DFT results

| compound | space group | system | theory | calculated band gap Eg [eV] | experimental value |
|---|---|---|---|---|---|
| CuIr2Sc3 | #123 | (110)-oriented surface, 4.4 Å thick layer | PBEsol | 0.00 | - |
| BaSr2Ga2Si2 | - | (010) film, about 12 Å thick (on the ordered crystal's own axes), with La for the outermost Ba | HSE06 | 0.00 | - |
| Ca2S6SnZr | #14 | (010)-oriented surface, 3.5 Å thick layer | PBE0@PBE | 2.82 | - |
| PdSn4 | #125 | - | HISS | 0.00 | - |
| CrB-type YSi | Cmcm | (001) surface, 17.1 Å film | v2-sregTM | 0.00 | bulk YSi (Cmcm): band gap = 0 eV (metallic, no gap) |
| AlGeN2Ti4 | #187 | (11-20)-oriented surface, 7.4 Å thick layer | HSE06 | 0.00 | - |
| Au2BrI | #101 | 2D form, 2 monolayers | HISS | 2.48 | - |
| BaFeMnP2 | #119 | (100)-oriented surface, 3.8 Å thick layer | HSE06 | 0.00 | - |
| CaInNSr | #63 | (001)-oriented surface, 9.9 Å thick layer | BEEF-vdW | 0.00 | - |
| CdHgZn2Se4 | Cm | - | HSE06 | 1.15 | - |
| ScPdCu3Ni | R3m | - | LDA | 0.00 | - |
| HfTi2SiO8 | Cmm2 | - | r2SCAN | 2.12 | - |
| NbWO4 | I41md | - | PBEsol+DMFT | 0.00 | - |
| BCaRu | #129 | - | MS-PBEl | 0.00 | - |
| CuGeTi | #62 | (010)-oriented surface, 7.6 Å thick layer | r2SCAN | 0.00 | - |
| Ag12GaPt3 | #229 | - | r2SCAN | 0.00 | - |